First-principles data

According to LDA, GaAl2P3 (space group C222) has a harmonic mean of the directional hole effective masses of 0.288 m_e.
According to PET-OMAD-S+D3(BJ) (machine-learned potential), 1T-hafnium diselenide (space group P-3m1) (+0.8% equibiaxial strain in (0001)) has an energy relative to the unstrained structure of 1.132 meV/atom and an average in-plane stress (σxx + σyy)/2 (tensile > 0) of 0.995 GPa.